SevenNet-0+D3(BJ) (machine-learned potential) run on Ca2InSbO6 in R3 finished: softest optical mode frequency at q = 0 (negative if unstable) = 147.5 cm-1
DFT (r2SCAN) run on Cs4Au2AsP in Amm2, -0.8% uniaxial strain along [100] finished: mean atomic volume = 36.1 Å3/atom